| crystal | system | theory | remark | ¹⁷O quadrupole coupling C_Q (eQV_zz/h) [MHz] | EFG asymmetry parameter η |
|---|---|---|---|---|---|
| amorphous InGaZnO4 of low density (5.53 g/cm³) | O atom (bonded to 1 In and 2 Ga at 1.83 to 2.11 Å), defect-free, quenched sample 5 | r2SCAN | such values missed their lab check; a learned potential made the glass | 5.74 | 0.29 |